Q: What does ωB97M-V with measured sublimation enthalpies give for MoCl5(g) + 5/4 Si2H6(g) = Mo(s) + 5/2 SiCl2(g) + 15/4 H2(g) (remark: this method missed its lab check)?
A: The reaction enthalpy ΔH at T = 298 K is -1.73 eV.

Q: What does ωB97M(2) with measured sublimation enthalpies give for the iridium film growth reaction IrF6(g) + 3 HCHO(g) → Ir(s) + 3 CO(g) + 6 HF(g) (remark: the same calculation in ωB97M-V missed its lab check)?
A: The reaction enthalpy ΔH at T = 298 K is -7.06 eV.

Q: What does ωB97M-V with measured sublimation enthalpies give for the reaction RuOF4(g) + 3 H2(g) → Ru(s) + H2O(g) + 4 HF(g) (remark: this method missed its lab check)?
A: The reaction enthalpy ΔH at T = 298 K is -6.59 eV.

Task: estimate the CCSD(T) with measured sublimation enthalpies result for the reaction RhH(PF3)4(g) → Rh(s) + 4 PF3(g) + 1/2 H2(g).
Answer: reaction enthalpy ΔH at T = 298 K 1.89 eV

Task: estimate the ωB97M-V with measured sublimation enthalpies and rev-vdW-DF2's formation energy of the solid result for the reaction Ti(N(CH3)2)2Cl2(g) + 2 SiCl4(g) + 4 H2(g) → TiSi2(s) + 2 CH3NCH2(g) + 10 HCl(g) (remark: this method missed its lab check).
Answer: reaction enthalpy ΔH at T = 298 K 9.43 eV

Q: What does ωB97M(2) with measured sublimation enthalpies and rev-vdW-DF2's formation energy of the solid give for the reaction Ru(acac)2(CO)2(g) + AlCl3(g) + 5/2 H2(g) → RuAl(s) + 2 CH3CCC(CH3)O(g) + 2 CO(g) + 3 HCl(g) + 2 H2O(g) (acac: acetylacetonate) (remark: the same calculation in ωB97M-V missed its lab check)?
A: The reaction enthalpy ΔH at T = 298 K is 6.96 eV.

Task: estimate the ωB97M-V with measured sublimation enthalpies and rev-vdW-DF2's formation energy of the solid result for the reaction Ru(tmm)(CO)3(g) + 6 Al(C2H5)3(g) → RuAl6(s) + CH3C(CH2)CH3(g) + 10 C2H4(g) + 8 C2H6(g) + 3 CO(g) (tmm: trimethylenemethane) (remark: this method missed its lab check).
Answer: reaction enthalpy ΔH at T = 298 K 1.02 eV

Q: What does ωB97M-V with measured sublimation enthalpies and rev-vdW-DF2's formation energy of the solid give for the deposition reaction MoI4 + 6 SiH3Cl → MoSi2 + SiI4 + 3 SiCl2 + 9 H2 (solid MoSi2, all other species gaseous) (remark: this method missed its lab check)?
A: The reaction enthalpy ΔH at T = 298 K is -0.43 eV.